Simulation summary

When substitutional As on the Y site in YAl3N4 (yttrium aluminum nitride) in Cm (an ordered alloy) is calculated with r²SCAN (remark: this charge state isn't settled), the Q_Bader(As), q = +2 is 2.20 e and the Q_Bader(As), q = 0 is 1.28 e.

We ran r2SCAN+rVV10 on substitutional As on the Ge site in Ge4Se3S in P-1 (an ordered alloy, on the 2i site with 1 S + 2 Se neighbours at a mean 2.53 Å) and found that its Q_Bader(As), q = +1 is 0.67 e and its Q_Bader(As), q = -1 is 0.18 e.

We ran r2SCAN+rVV10 on interstitial As in trigonal Te in P3121 and found that its Q_Bader(As), q = +3 is 0.17 e, its Q_Bader(As), q = +1 is 0.03 e, its Q_Bader(As), q = 0 is -0.01 e and its Q_Bader(As), q = -1 is -0.04 e.

When substitutional As on the B site in h-BN is calculated with r2SCAN+rVV10, the Q_Bader(As), q = +2 is 2.42 e, the Q_Bader(As), q = +1 is 1.85 e, the Q_Bader(As), q = 0 is 1.58 e and the Q_Bader(As), q = -2 is 0.71 e.

We ran r²SCAN on substitutional As on the Zr site in ferroelectric orthorhombic ZrO2 and found that its Q_Bader(As), q = +1 is 2.80 e and its Q_Bader(As), q = -1 is 1.85 e.

When interstitial As in FeSi-type RuSi in P213 is calculated with r²SCAN (remark: the guest may have taken a host atom's site), the Q_Bader(As), q = +1 is -0.07 e.

We ran r²SCAN on As at an interstitial site in Si2ON2 in Cmc21 and found that its Q_Bader(As), q = +3 is 1.53 e, its Q_Bader(As), q = +2 is 1.04 e, its Q_Bader(As), q = +1 is 0.47 e, its Q_Bader(As), q = 0 is 0.03 e, its Q_Bader(As), q = -1 is -0.62 e and its Q_Bader(As), q = -3 is -1.63 e.